DFT results

| Compound | Symmetry | System | Method | Remark | Surface energy [J/m²] |
|---|---|---|---|---|---|
| (010) URuB4 surface | Cmmm | 9.3 Å slab | SevenNet-0 (machine-learned potential) | - | 1.9 |
| (10-10) Ti3ZnN surface | P6_3/mmc | 19.6 Å slab | OFR2 | doubtful: it includes the strain energy of another functional's geometry | 2.1 |